tetragonal Pt2CuAl (P4/mmm), +1% biaxial strain parallel to (100), zero out-of-plane strain | DFT-PBE | electronic density of states near the Fermi level (within about 0.2 eV): 0.206 states/eV per atom | average electron speed at the Fermi level: 5.728 10⁵ m/s | energy difference ΔE with respect to the unstrained lattice: 3.529 meV atom⁻¹ | average in-plane normal stress (+ tensile, − compressive): 4.111 GPa
hexagonal BaSb2 (P6/mmm) | DFT-PBE | electronic density of states near the Fermi level (within about 0.2 eV): 0.576 states/eV per atom | average electron speed at the Fermi level: 4.526 10⁵ m/s
tetragonal CuNi3Zn4 (I4/mmm), +1.6% biaxial strain parallel to (001), zero out-of-plane strain | DFT-r2SCAN | electronic density of states near the Fermi level (within about 0.2 eV): 0.391 states/eV per atom | energy difference ΔE with respect to the unstrained lattice: 6.309 meV atom⁻¹ | average in-plane normal stress (+ tensile, − compressive): 4.923 GPa
B2 nickel monoaluminide, -2% (110) biaxial strain | DFT-PBE | electronic density of states near the Fermi level (within about 0.2 eV): 0.415 states/eV per atom | average electron speed at the Fermi level: 7.004 10⁵ m/s | energy difference ΔE with respect to the unstrained lattice: 10.99 meV atom⁻¹ | average in-plane normal stress (+ tensile, − compressive): -7.548 GPa
trigonal ordered Sn0.5Si0.125Ge0.375 (P3m1), +1.5% (0001) biaxial strain | LAK | electronic density of states near the Fermi level (within about 0.2 eV): 0.068 states/eV per atom
orthorhombic Mg3Cu5 (C222), +2% uniaxial deformation along [001] | DFT-PBEsol | electronic density of states near the Fermi level (within about 0.2 eV): 0.310 states/eV per atom | energy difference ΔE with respect to the unstrained lattice: 1.140 meV atom⁻¹ | uniaxial stress (tension positive): 1.518 GPa
rhombohedral PbSiAs2 (R3m) | PBE+D3(BJ) | electronic density of states near the Fermi level (within about 0.2 eV): 0.154 states/eV per atom | average electron speed at the Fermi level: 3.736 10⁵ m/s
NaAgO4 (P2/m) | DFT-PBEsol (remark: doubtful: the average over energy may be far from the value at the Fermi level itself, and can even change the other way) | electronic density of states near the Fermi level (within about 0.2 eV): 0.682 states/eV per atom
rock-salt cadmium telluride | DFT (LDA) | electronic density of states near the Fermi level (within about 0.2 eV): 0.427 states/eV per atom | average electron speed at the Fermi level: 6.097 10⁵ m/s | G_VRH: 27.94 GPa | Young's modulus E in the Hill approximation: 73.46 GPa | energy difference ΔE with respect to the wurtzite phase: 50.65 meV atom⁻¹ | ν_VRH: 0.315; vs experiment: CdTe (F-43m): shear modulus = 14.2 GPa, Young's modulus = 37.3 GPa, Poisson's ratio = 0.4
hexagonal BaAu5 (P6/mmm), +4.5% [1-100] uniaxial strain, lateral dimensions fixed | DFT (LDA) (remark: doubtful: the k-mesh, or the interpolation on it, may be too coarse) | electronic density of states near the Fermi level (within about 0.2 eV): 0.462 states/eV per atom
hexagonal TaWSe4 (P-6m2) | PBE+D3(BJ) | electronic density of states near the Fermi level (within about 0.2 eV): 0.418 states/eV per atom
cubic tetramanganese nitride (Mn4N) (Pm-3m) | DFT-PBEsol (remark: doubtful) | electronic density of states near the Fermi level (within about 0.2 eV): 0.951 states/eV per atom | DOS spin polarization near EF: 59.39 % | largest single-site spin moment (m_max): 2.967 μB; vs experiment: ordered moment = 3.7 μB (for Mn, 300 K, corner Mn site, neutron diffraction)
rock-salt europium monosulfide, -1.6% uniaxial deformation along [111] | DFT-PBEsol (remark: doubtful) | electronic density of states near the Fermi level (within about 0.2 eV): 0.715 states/eV per atom | DOS spin polarization near EF: 82.16 %
trigonal Fe3Co2Mn (P-3m1) | DFT-PBE | electronic density of states near the Fermi level (within about 0.2 eV): 0.914 states/eV per atom | DOS spin polarization near EF: 30.72 % | largest single-site spin moment (m_max): 2.637 μB
rhombohedral titanium aluminide (TiAl) (R-3m) | DFT-PBE | electronic density of states near the Fermi level (within about 0.2 eV): 1.118 states/eV per atom | average electron speed at the Fermi level: 2.788 10⁵ m/s
VMoTe4, two-dimensional crystal | DFT-PBE | electronic density of states near the Fermi level (within about 0.2 eV): 0.474 states/eV per atom
trigonal AlBNAs (P3m1) | rev-vdW-DF2 | electronic density of states near the Fermi level (within about 0.2 eV): 0.133 states/eV per atom
L11 PtCu | WC | electronic density of states near the Fermi level (within about 0.2 eV): 0.444 states/eV per atom | average electron speed at the Fermi level: 7.144 10⁵ m/s
Hf2Ti2CN3 (Pmm2) | rSCAN | electronic density of states near the Fermi level (within about 0.2 eV): 0.364 states/eV per atom
monoclinic CoPt2NiAl4 (Pm) | DFT-PBEsol | electronic density of states near the Fermi level (within about 0.2 eV): 0.304 states/eV per atom
TiSnSe4, two-dimensional crystal, -1.5% equibiaxial in-plane strain | DFT (LDA) | electronic density of states near the Fermi level (within about 0.2 eV): 0.207 states/eV per atom | energy difference ΔE with respect to the unstrained lattice: 4.640 meV atom⁻¹ | mean in-plane 2D stress (positive = tensile): -1.340 N/m
tetragonal CeRu2Si2 (I4/mmm) | DFT-r2SCAN (remark: doubtful) | electronic density of states near the Fermi level (within about 0.2 eV): 1.074 states/eV per atom
rhombohedral BiAlSe3 (R-3c) | AM05 (remark: doubtful) | electronic density of states near the Fermi level (within about 0.2 eV): 0.119 states/eV per atom
rhombohedral CaB3C3 (R3m) | DFT-PBE | electronic density of states near the Fermi level (within about 0.2 eV): 0.350 states/eV per atom